At the r²SCAN+rVV10 level, the reaction [C8H17O3P]H* + RuO4 → [C8H17O3P]ORuO2(OH)* at a full inhibitor layer of octylphosphonic acid (bound by OctPO3H2 + OH* → PC8H18O3* + H2O; 4.1 per nm²), less one molecule per cell, on a-SiO<sub>2</sub> (4.1 OH/nm²) (simulation cell cross-section 1.45 nm²) (remark: an unconfirmed saddle; one patch of a glass that a learned potential made; the reference layer relaxed to a lower form; the slab has a lower form) shows a d(H–O) of the reacting pair at the TS of 1.15 Å, a d(C–O) of the reacting pair at the TS of 2.35 Å and a d(C–H) of the reacting pair at the TS of 1.43 Å.